- CH₃C(O)NCH* dissociation into CH₃C(O)N* and CH* on Ni(111): harmonic transition-state theory on optB88-vdW//rev-vdW-DF2 (remark: the same calculation in rev-vdW-DF2 missed its lab check on barriers) lg(k_fwd/s⁻¹) at 200 °C 3.4, lg(k_fwd/s⁻¹) at 300 °C 5.1, lg(k_fwd/s⁻¹) at 400 °C 6.3, lg(k_rev/s⁻¹) at 300 °C, site-normalised, unit coverages 0.7
- dissociation of adsorbed SiI₂N(CH₃)₂ into adsorbed SiIN(CH₃)₂ and adsorbed I on the Si-terminated (021) surface of C49-TiSi₂ (indexed with a < c < b): harmonic transition-state theory on RPBE//rev-vdW-DF2 lg(k_fwd/s⁻¹) at 200 °C 11.3, lg(k_fwd/s⁻¹) at 300 °C 11.6, lg(k_fwd/s⁻¹) at 400 °C 11.7, lg(k_rev/s⁻¹) at 300 °C, site-normalised, unit coverages 3.0
- H-elimination step cyclo[C(CH₂CH₃)CH₂CH₂CH₂CH₂]* → cyclo[C(CH₂CH₃)CH₂CH₂CH₂CH]* + H* on a CoAl(110) slab with Al/Co termination: harmonic transition-state theory on rev-vdW-DF2 (remark: this method missed its lab check on barriers; no saddle, as the path falls straight to the products) lg(k_fwd/s⁻¹) at 200 °C 13.0, lg(k_fwd/s⁻¹) at 300 °C 13.1, lg(k_fwd/s⁻¹) at 400 °C 13.1, lg(k_rev/s⁻¹) at 300 °C, site-normalised, unit coverages 3.5
- loss of one H atom from adsorbed CHCHCHCHCC to the Mo(110) surface, leaving CHCCHCHCC* and H*: harmonic transition-state theory on optB88-vdW//rev-vdW-DF2 (remark: the same calculation in rev-vdW-DF2 missed its lab check on barriers) lg(k_fwd/s⁻¹) at 200 °C 11.0, lg(k_fwd/s⁻¹) at 300 °C 11.4, lg(k_fwd/s⁻¹) at 400 °C 11.7, lg(k_rev/s⁻¹) at 300 °C, site-normalised, unit coverages 2.4